compound & functional & remark & result \\
\hline
1L-CH/1L-ZrSSe & r2SCAN+rVV10 with HSE06 band edges & unreliable, as it has next to no gap; this method failed a lab check: barrier for holes & E$_{v}$(ZrSSe) - E$_{v}$(CH) -0.564 eV \\
film of Zn(0001) (P6$_{3}$/mmc) on Ni$_{3}$Sn$_{4}$(100) (C2/m) & r2SCAN+rVV10 & - & d$_{min}$ (film–substrate) 2.32 angstrom \\
film of Pb$_{2}$ZrTiO$_{6}$(110) (I4mm) [perovskite (100)] on Sr$_{3}$Sn$_{2}$O$_{7}$(100) (Cmcm) & r2SCAN+rVV10 & - & interface separation energy 2.82 J/m^2; d$_{min}$ (film–substrate) 1.94 angstrom; interfacial dipole 1.42 eV \\
film of NbN(100) (Fm$\bar{3}$m) on CuFeO$_{2}$(01$\bar{1}$2) (R$\bar{3}$m) & r2SCAN+rVV10 & - & d$_{min}$ (film–substrate) 2.08 angstrom; interfacial dipole -1.55 eV \\
PdSi/SiGe(110) metal-semiconductor junction & r2SCAN with HSE06 band edges & - & barrier height Φ$_{Bn}$ 0.845 eV; barrier height Φ$_{Bp}$ 0.189 eV \\
Y$_{2}$C(0001) (R$\bar{3}$m)/BiOF(001) (P4/nmm), coincidence cell 2 & r2SCAN+rVV10 with HSE06 band edges & this method failed a lab check: a barrier's change between two metals on one substrate & barrier height Φ$_{Bn}$ 1.00 eV; barrier height Φ$_{Bp}$ 3.20 eV \\
P6/mmm NbB2(0001) on P4/nmm SnO(001) & r2SCAN+rVV10 & this method failed a lab check: work of separation & interface separation energy 1.85 J/m^2 \\
N-terminated MoN(11$\bar{2}$0)/Ni(111) interface & r2SCAN+rVV10 & - & work of interfacial separation per unit area 2.39 J/m^2; adhesion energy W$_{ad}$ (capped at twice the metal's surface energy) 2.39 J/m^2; angle of contact 91.9 deg; interfacial distance 0.936 angstrom \\
film of AgCu$_{2}$PS$_{4}$(010) (Pmn2$_{1}$) on SrTiO$_{3}$(100) (Pm$\bar{3}$m) & r2SCAN+rVV10 & - & interface separation energy 0.537 J/m^2; d$_{min}$ (film–substrate) 1.79 angstrom; interfacial dipole 1.47 eV \\
Fm-3m Al(100) on P4/nmm WO3(001) & r2SCAN+rVV10 & this method failed a lab check: work of separation & interface separation energy 1.44 J/m^2 \\
R-3m CsICl2(10-11) on C2/c GdNbO4(010) & r2SCAN+rVV10 with HSE06 band edges & 4f levels left out & E$_{v}$(CsICl$_{2}$) - E$_{v}$(GdNbO$_{4}$) 1.59 eV; E$_{c}$(CsICl$_{2}$) - E$_{c}$(GdNbO$_{4}$) -0.393 eV \\
film of BaSe$_{3}$(101) (P$\bar{4}$2$_{1}$m) on BaF$_{2}$(111) (Fm$\bar{3}$m), coincidence cell 2 & r2SCAN+rVV10 & - & interface separation energy 0.409 J/m^2; d$_{min}$ (film–substrate) 2.48 angstrom; interfacial dipole 0.384 eV \\